Compound & Symmetry & Case & Method & Remark & Result \\
\hline
a-InGaO (In:Ga = 3:1) & - & Ga atom (bonded to 4 O; 3.77 Å from the defect) at an O vacancy holding one H (charge +1; as H on metal; the missing O was bonded to 2 In and 1 Ga; nearest metals Ga at 1.8 Å, In at 2.6 Å, In at 2.6 Å, Ga at 2.9 Å and In at 3.6 Å) & HSE06 on r2SCAN geometries & such values missed their lab check; a learned potential made the glass & NQCC C_Q for Ga-71 12.5 MHz \\
one additional Zn atom in normal-density a-SiO$_{2}$ (bond-switching model) & - & charge q = +1, E$_{F}$ − E$_{VBM}$ = E$_{g}$/2, mean of the per-cell minimum-energy sites & r2SCAN+rVV10 on r2SCAN geometries & not checked against measurements; the glass is a bond-switching model & solution energy referenced to bulk Zn 2.03 eV; solution energy relative to a free Zn atom 0.34 eV \\
α-cristobalite SiO2(101) with 4.9 single silanols per nm² & - & Cl atom (bonded to Nb; Cl-Nb 2.26 Å) of intact adsorbed NbCl5, coverage 0.61 per nm² & HSE06 ΔSCF on r2SCAN+rVV10 geometries & not checked against measurements & Cl 2p3/2 core-level shift relative to Cl bonded to Nb in gas-phase NbCl$_{5}$ (heavy-atom neighbor at 2.27 Å) -0.79 eV \\
gas-phase reaction [Cu(iPr-fmd)]2 → 2 Cu(iPr-fmd) & - & iPr-fmd: N,N'-diisopropylformamidinato & PBE0-D3(BJ) & not checked against measurements; the functionals disagree widely & enthalpy of dissociation at 298 K 458.4 kJ/mol; molar reaction entropy Δ_rS_m at 298 K and 1 bar 224 J/(mol K) \\
gaseous AsH2Cl & - & name: chloroarsine & ωB97M-V//ωB97X-D3(BJ) & not checked against measurements & AIE 9.82 eV; electron affinity E(optimized neutral) − E(optimized anion) 0.87 eV; vertical detachment energy of the anion 2.37 eV \\
gas-phase reaction ZnF(OH) → Zn(OH) + F & - & - & a collision-limit estimate on CCSD(T)//PBE0-D3(BJ) & not checked against measurements & log10 k$_{∞}$ (s⁻¹), upper bound, 200 °C -40.2; log10 k$_{∞}$ (s⁻¹), upper bound, 300 °C -30.3; log10 k$_{∞}$ (s⁻¹), upper bound, 400 °C -23.3 \\
HfZrO$_{4}$ & Pc & pair made of the O self-interstitial and the O self-interstitial, polar orthorhombic phase, Hf and Zr in alternate (001) planes, charge -1, spin 1/2, about C1 symmetry, nucleus: Hf with 8 O at 2.03 to 2.31 Å, 4.31 Å from the atom with the most spin & PBEsol on HSE06 geometries & this charge is never the stable one; the isotropic part lacks core polarization & Hf-177 isotropic HFCC 7.23 MHz; ¹⁷⁷Hf anisotropic hyperfine parameter b (A∥ = a + 2b) 4.01 MHz \\
zinc-blende AlP & F-43m & interstitial Cu, charge +1, no free-carrier scattering, 1e20 defects/cm³ & r2SCAN + T-matrix and Boltzmann transport & this method missed its lab check on dopants that give free carriers; the defect's scattering is probably a little low & ⟨τ$_{ph}$-def⁻¹⟩ at 1 THz (IFC perturbation only) 0.0059 ns⁻¹; ⟨τ$_{ph}$-def⁻¹⟩ at 1.5 THz (IFC perturbation only) 0.042 ns⁻¹; ⟨τ$_{ph}$-def⁻¹⟩ at 2 THz (IFC perturbation only) 0.20 ns⁻¹; ⟨τ$_{ph}$-def⁻¹⟩ at 3 THz (IFC perturbation only) 4.3 ns⁻¹; ⟨τ$_{ph}$-def⁻¹⟩ at 4 THz (IFC perturbation only) 25 ns⁻¹; ⟨τ$_{ph}$-def⁻¹⟩ at 6 THz (IFC perturbation only) 37 ns⁻¹ \\
Mg at the Σ11 (113)[1-10] symmetric tilt grain boundary in fcc Al & - & most stable site, one solute atom per 0.93 nm² & DFT-r2SCAN & - & solute-to-nearest-Al distance for the Mg solute 2.88 Å; Bader charge on the Mg solute atom 1.54 e; V$_{Vor}$(Mg solute) 17.6 Å^3 \\
orthorhombic antipolar ZrO$_{2}$ (space group No. 61, Pbca) containing lanthanum on 6.25% and niobium on 6.25% of its cation sites & - & zero pressure, one Zr$_{28}$La$_{2}$Nb$_{2}$O$_{64}$ SQS & r2SCAN+rVV10 & - & ECN of La 6.9; average length of bonds to La 2.379 Å; ECN of Zr 6.8; average length of bonds to Zr 2.151 Å; ECN of Nb 6.7; average length of bonds to Nb 2.054 Å \\
pair of neutral He and F atoms in vacuum & - & zero of energy at infinitely separated atoms, lowest electronic state obtained & scalar-relativistic LDA & not checked against measurements & interaction energy ΔE$_{int}$ at 1.2 Å 1.311 eV; interaction energy ΔE$_{int}$ at 1.3 Å 0.688 eV; interaction energy ΔE$_{int}$ at 1.4 Å 0.319 eV; interaction energy ΔE$_{int}$ at 1.5 Å 0.110 eV; interaction energy ΔE$_{int}$ at 1.6 Å -0.002 eV; interaction energy ΔE$_{int}$ at 1.8 Å -0.079 eV \\
the gas-phase dissociative electron attachment e⁻ + SiClBrI → SiClI + Br⁻ & - & - & CCSD(T)//ωB97X-D3(BJ) & not checked against measurements & thermodynamic energy threshold E$_{thr}$ at 0 K -1.12 eV \\